rev-vdW-DF2 predicts that the band of the Mo-O stretch of O bonded to Mo (the higher in wavenumber of 2 such; one mode per cell) at the reacting site after the step O-SiMe3* + MoO2Cl2 → O-MoO2Cl* + SiMe3Cl (earlier: SiMe3(NMe2) binds at O-H and loses NMe2 as HNMe2) on α-cristobalite SiO2(101) with 4.9 single silanols per nm² (1.6 nm² cell) (remark: the product may have lower forms) has a mean length of the bonds involved in the stretch of 1.687 Å.